{"compound": "Sc4P3Se", "space_group": "Pm-3m", "method": "DFT-HSE06", "remark": "doubtful: it includes the strain energy of another functional's geometry", "energy of formation [eV per atom]": -1.76}
{"compound": "TaNbSn intermetallic", "space_group": "I4mm, #107", "method": "r²SCAN+SOC", "energy of formation [eV per atom]": -0.12}
{"compound": "MgGeZn2O4", "space_group": "Pmm2, #25", "method": "DFT (LDA)", "remark": "doubtful: it includes the strain energy of another functional's geometry", "energy of formation [eV per atom]": -1.78}
{"compound": "Sr7CaAs4", "space_group": "C2/m", "method": "SCAN+rVV10", "energy of formation [eV per atom]": -1.03}
{"compound": "TiWAl", "space_group": "I4mm", "method": "DFT-HSE06", "energy of formation [eV per atom]": -0.13}
{"compound": "Ta2WMoN4", "space_group": "Pmm2", "method": "WC", "remark": "doubtful: it includes the strain energy of another functional's geometry", "energy of formation [eV per atom]": -0.84}
{"compound": "IrPtSi2", "space_group": "Pmc21", "method": "PET-OMat-S (machine-learned potential)", "energy of formation [eV per atom]": -0.72}
{"compound": "barium strontium beryllium arsenide (BaSrBeAs2)", "space_group": "Cmc2_1, #36", "method": "PET-OMAD-S (machine-learned potential)", "energy of formation [eV per atom]": -0.88}